First-principles data

crystal, space group, case, theory, result
trigonal Ba2LaFe3O9, P-3m1, "neutral iron vacancy (V_Fe) (site 2 of 2), 45-atom cell", DFT-PBEsol, electronic density of states near the Fermi level (within about 0.4 eV) 0.262 states/eV per atom; electron spin polarization in an energy window around EF -40.43 %; net spin magnetisation per cell 26.42 Bohr magnetons; largest local magnetic moment (spin contribution) 2.918 Bohr magnetons
rhombohedral Y2BiTe, R-3m, "neutral oxygen interstitial defect (O_i), 28-atom cell", DFT-PBEsol, electronic density of states near the Fermi level (within about 0.4 eV) 0.339 states/eV per atom
tetragonal Ba3Mg2Zn, P4/mmm, -, hybrid DFT (HSE06), electronic density of states near the Fermi level (within about 0.4 eV) 0.788 states/eV per atom
hexagonal Ti4GeC2Bi, P-6m2, "neutral bismuth antisite on the titanium site (Bi_Ti) (site 2 of 2), 32-atom cell", vdW-DF3-opt2, electronic density of states near the Fermi level (within about 0.4 eV) 0.599 states/eV per atom
tetragonal YFeC, P42/mmc, "lutetium replacing yttrium (Lu_Y), 1 in 8", DFT (r2SCAN), electronic density of states near the Fermi level (within about 0.4 eV) 0.637 states/eV per atom; electron spin polarization in an energy window around EF -44.04 %; net spin magnetisation per cell 12.88 Bohr magnetons; largest local magnetic moment (spin contribution) 1.884 Bohr magnetons
AuAg2In, I4/mmm, -, DFT (r2SCAN), electronic density of states near the Fermi level (within about 0.4 eV) 0.286 states/eV per atom
trigonal FeCo23Ni6Cu6, P31m, -, vdW-DF2, electronic density of states near the Fermi level (within about 0.4 eV) 0.913 states/eV per atom; electron spin polarization in an energy window around EF -62.59 %; largest local magnetic moment (spin contribution) 2.481 Bohr magnetons
cubic IrCu7, Fm-3m, -, r²SCAN+SOC, electronic density of states near the Fermi level (within about 0.4 eV) 0.476 states/eV per atom